At the MACE-MPA-0 (machine-learned potential) level, the (100) surface of TiWO5 in Pmn21 (9.4 Å film) shows a surface energy per unit area of 0.61 J m⁻².
At the RPBE level, a neutral O vacancy (next to 1 Si) in ordered Ba3Si0.5Ge0.5O5 in I-42m, no. 121 (36-atom supercell, elemental reference states) (remark: doubtful: it includes the strain energy of another functional's geometry) shows a formation energy E_f of 5.43 eV.
According to optB86b-vdW, the (100) surface of SnPb2Se3 in I4/mmm, no. 139 (4.3 Å thick film) has an E_vac − E_VBM of 4.88 eV.
At the EAM (force field) level, PbAg3 in Fm-3m, no. 225 shows a bulk modulus K of 90 GPa.
According to DFT (PBE), the (110) surface of TiNbCN in P4/mmm (6.5 Å film) has an electron work function of 3.13 eV.
According to DFT (PBE), Zn incorporated on the Ga sublattice in a sheet of Al3Ga2InTe6 (1 out of 6) (remark: doubtful) has an electron work function of 4.83 eV.
At the HSE06@PBE level, Cd2Zn2LaNaP4 in Pm, no. 6 shows a calculated energy band gap of 1.33 eV.
According to DFT (r2SCAN), the (110) surface of chalcopyrite InCuSe2 in I-42d, no. 122 (6.2 Å thick film) (remark: doubtful: it includes the strain energy of another functional's geometry) has a surface energy per unit area of 0.40 J m⁻².
According to rSCAN, a neutral monovacancy (site 2 of 2) in 9R Li in R-3m, no. 166 (48-atom simulation cell) has a D(E) averaged from about 0.4 eV below to about 0.4 eV above E_F of 0.435 states/eV per atom.
At the DFT (LDA) level, a neutral W vacancy (site 2 of 2) in W3NbSe8 in P-6m2, no. 187 (36-atom supercell, elemental reference states) (remark: doubtful: it includes the strain energy of another functional's geometry) shows a formation energy E_f of 5.13 eV.
At the DFT (LDA) level, ordered Sc0.5In0.5N in P3m1, no. 156 shows a V/N of 14.2 Å3/atom.
According to SevenNet-0 (machine-learned potential), HfTaRu2O8 in C2/m has a formation energy per atom of -2.09 eV atom⁻¹.
According to DFT (PBE), a nanosheet of BiSbSe2Te has an average nearest-neighbor distance ⟨d_NN⟩ of 2.901 angstrom, a distance between the outermost atomic planes of 7.267 angstrom, a lattice parameter a of 4.205 angstrom, a cell length b of 7.291 angstrom, a mean nearest-neighbour (NN) distance of bismuth for a coordination number of 6 of 3.067 angstrom and a mean nearest-neighbour (NN) distance of antimony for a coordination number of 6 of 3.008 angstrom.
At the rSCAN level, the (11-20) surface of ordered Cd0.5Hg0.5Te in P3m1, no. 156 (9.2 Å thick film) (remark: doubtful: it includes the strain energy of another functional's geometry) shows a surface energy per unit area of 0.17 J m⁻².
At the DFT (PBE) level, Ga substituting for Sn (site 3 of 5) in Sn5Ge4Si in Cm (1 in 15) (remark: doubtful: it includes the strain energy of another functional's geometry) shows a substitutional energy of -0.18 eV.
According to optB88-vdW, SbGaSe2Te in R3m (remark: doubtful: it includes the strain energy of another functional's geometry) has a formation energy per atom of -0.26 eV atom⁻¹.
At the DFT (PBEsol) level, the (11-20) surface of ordered Hg0.5Zn0.5S0.5Se0.5 in R3m, no. 160 (4.1 Å thick film) shows an electron affinity χ of 3.99 eV.
In experiments on bulk NbC0.5 (alloy, orthorhombic), the band gap is 0 eV (a metal, no gap). According to DFT (r2SCAN), the (100) surface of alpha-Nb2C in Pnma, no. 62 (5.4 Å thick film) has a calculated energy band gap of 0.00 eV.
At the DFT (LDA) level, the (001) surface of rock-salt BiSc (14.9 Å thick film) shows a D(E) averaged from about 0.2 eV below to about 0.2 eV above E_F of 0.199 states/eV per atom.
According to hybrid DFT (HSE06), the (010) surface of SnGeSi4 in Imm2, no. 44 (hydrogen-terminated film, 6.1 Å thick) has a calculated energy band gap of 1.80 eV.
At the DFT (PBEsol) level, the (110) surface of Ti2HfN3 in I4/mmm, no. 139 (4.3 Å thick film) shows an average nearest-neighbor distance ⟨d_NN⟩ of 2.076 angstrom, an extent of the slab's atomic coordinates along the surface normal of 2.267 angstrom and a min. internuclear distance of 2.059 angstrom.
At the MACE-MPA-0 (machine-learned potential) level, HfSnPbCaO6 in Pmm2, no. 25 shows a V/N of 14.1 Å3/atom.
At the DFT (r2SCAN) level, Zr incorporated on the Ti sublattice (15-fold site) in Nb3Ti7Si6 in P-62m, no. 189 (1 out of 14) shows a D(E) averaged from about 0.4 eV below to about 0.4 eV above E_F of 0.723 states/eV per atom.
According to SevenNet-0 (machine-learned potential), Al5Zn2 in C2/m, no. 12 has a VRH shear modulus G of 15.54 GPa and a VRH Young's modulus of 43.32 GPa.